Crystal; Symmetry; System; Method; Volume [Å³ per atom]
BaTaO3; Pm-3m, #221; -; optB88-vdW; 13.9
InGa2As2Sb; P3m1; -1% biaxial strain in the (10-10) plane; LDA; 25.5
Ta2NbMoSe8; Imm2, #44; -; PBE+D3(BJ); 20.9
ordered Si0.5Ge0.5O2; I41md, #109; +1% axial strain in the [001] direction; PBEsol+D3(BJ); 8.6